{"compound": "SrSiCl6", "space_group": "Fm-3m, cubic", "method": "HSEsol+SOC", "mean electron mass [m_e]": 0.46}
{"compound": "Al3RhMg2", "space_group": "R-3m, rhombohedral", "system": "at 5 GPa", "method": "PET-MAD-S 1.6 (machine-learned potential)", "volume [Å³/atom]": 15.8}
{"compound": "Fe2Si8As3P5", "space_group": "P1, triclinic", "system": "P1 order with 53% unlike pairs", "method": "GGA-PBEsol", "energy of formation [eV/atom]": -0.28}
{"compound": "ScBN2", "space_group": "P3m1, trigonal", "method": "PET-OMat-S (machine-learned potential)", "volume [Å³/atom]": 10.3}
{"compound": "Na3AsSe3", "space_group": "R3c, rhombohedral", "method": "optB88-vdW", "theoretical band gap [eV]": 1.69}
{"compound": "Lu2Ru2O7", "space_group": "Fd-3m", "method": "LDA", "remark": "doubtful: it includes the strain energy of another functional's geometry", "energy of formation [eV/atom]": -2.46}
{"compound": "In2AlCu3Ir6", "space_group": "C2/m, monoclinic", "method": "r²SCAN", "volume [Å³/atom]": 14.4}
{"compound": "Ag2BaSiO3Se", "space_group": "Cmm2, orthorhombic", "method": "r²SCAN", "remark": "doubtful", "hole mass (harmonic mean over directions) [m_e]": 1.325}
{"compound": "CsK2Au3Sb2", "space_group": "R-3m", "method": "HSE06", "theoretical smallest direct gap [eV]": 1.564, "median energy of the optical transitions [eV]": 3.611}
{"compound": "FeTa3", "space_group": "Pm-3n, cubic", "method": "r2SCAN+rVV10", "volume [Å³/atom]": 15.9}
{"compound": "AlScY2N4", "space_group": "C2/m, monoclinic", "method": "PET-MAD-S 1.6 (machine-learned potential)", "volume [Å³/atom]": 12.3}
{"compound": "B5N2P2Sb", "space_group": "R3m, rhombohedral", "method": "HSE06", "remark": "doubtful: it includes the strain energy of another functional's geometry", "energy of formation [eV/atom]": 0.17}
{"compound": "Cu7Pt2", "space_group": "Immm, orthorhombic", "method": "EAM (force field)", "volume [Å³/atom]": 12.3}
{"compound": "SnS2", "system": "nanosheet, +2% biaxial strain in its plane", "method": "HSE06@PBE", "ionization energy [eV]": 7.50}
{"compound": "Mg6TiO8", "space_group": "Fm-3m", "system": "+2% uniaxial strain along [001]", "method": "PET-OMAD-S (machine-learned potential)", "energy relative to the unstrained cell [meV/atom]": 2.343, "uniaxial stress, positive in tension [GPa]": 3.659}
{"compound": "CoV", "space_group": "Pm-3m, cubic", "method": "LDA", "orbital moment of the most magnetic element [μB]": 0.031}
{"compound": "Cd6BeTe7", "space_group": "R3, rhombohedral", "method": "HSE06", "volume [Å³/atom]": 33.0}
{"compound": "ordered Hf0.75Zr0.25O2", "space_group": "Cmmm, orthorhombic", "method": "evGW0@r2SCAN", "theoretical band gap [eV]": 5.22}
{"compound": "PtSe", "space_group": "R-3m", "method": "r2SCAN+rVV10", "volume [Å³/atom]": 19.6}
{"compound": "RhMoTi2", "space_group": "Fm-3m, cubic", "method": "OFR2", "energy of formation [eV/atom]": -0.52}
{"compound": "Al2W3Ti2Ta", "space_group": "C2, monoclinic", "method": "r²SCAN", "energy of formation [eV/atom]": -0.15}
{"compound": "Ag2CuF4", "space_group": "Cmce", "method": "HSE06", "theoretical band gap [eV]": 2.61}
{"compound": "Pt3Mo", "space_group": "Pmmm, orthorhombic", "method": "GGA-PBEsol", "bulk modulus [GPa]": 298}
{"compound": "NiNb", "space_group": "Pmma, orthorhombic", "system": "-1.2% uniaxial strain along [001]", "method": "r²SCAN", "density of states within about 0.2 eV of the Fermi level [states/eV per atom]": 1.091, "mean Fermi velocity [10⁵ m/s]": 3.036, "energy relative to the unstrained cell [meV/atom]": 1.308, "uniaxial stress, positive in tension [GPa]": -2.238}